{"formula": "ordered WS₁.₅Se₀.₅", "case": "free-standing 2D crystal, uniaxial ε = -1.5% along the shortest lattice translation", "xc": "DFT-LDA", "hole conductivity effective mass (directional harmonic mean) [m₀]": 0.438, "E_strain [meV per atom]": 3.298, "uniaxial stress (tension positive) [N/m]": -2.363}
{"formula": "NNbO₃Ti", "sg": "P2₁", "xc": "DFT (PBEsol)", "remark": "doubtful", "hole conductivity effective mass (directional harmonic mean) [m₀]": 1.138}